HSE06 predicts that Zr-site Ta in 1T-ZrSe2 (space group P-3m1, trigonal) has a trap level Et − Ev (+1/0) of 0.77 eV and a trap depth Ec − Et (+1/0) of 0.20 eV.